Calculated properties

TiVMnCo(110) slab (space group #99), d$_{slab}$ = 8.3 Å by GGA-PBE => mean distance to the nearest neighbour 2.386 Å, distance between the film's outermost nuclei 6.461 Å, shortest distance between two atoms 2.253 Å
ordered Ge$_{0.5}$Si$_{0.5}$O$_2$ (space group #4), neutral O self-interstitial, 24-atom cell, μ$_i$ = μ$_i$(pure element) by MACE-MPA-0 (machine-learned potential) => formation energy 1.58 eV
calcium tungstate (space group #88) by HSE06@PBE => calculated widest gap near the Fermi level 5.955 eV, calculated gap between filled and empty levels 5.955 eV
gallium telluride, isolated sheet by GGA-PBE => ionization energy 5.30 eV